| Formula | Space group | System | Method | Result |
|---|---|---|---|---|
| ordered Zn0.2Cd0.8Se | I-4 | - | PBEsol | E_f -0.58 eV atom⁻¹ |
| zeta′-Au5Sn | - | Re substituting for Sn, 1 in 4 | HSE06 | electronic density of states near the Fermi level (within about 0.4 eV) 0.335 states/eV per atom |
| HfNbIn | I4mm | (110) face, film 7.5 angstroms in thickness | PET-OMAD-S (machine-learned potential) | surface energy σ 1.77 J m⁻² |
| RbGeH3 | P21/m | - | PET-OMat-S+D3(BJ) (machine-learned potential) | shear modulus (VRH average) 8.96 GPa; Young's modulus (Voigt–Reuss–Hill average) 22.04 GPa; frequency of the highest optical mode at Γ in the computed cell 1726 1/cm; VRH Poisson's ratio 0.230; isotropic aggregate V_P 2.950 km/s; isotropic aggregate V_S 1.747 km/s |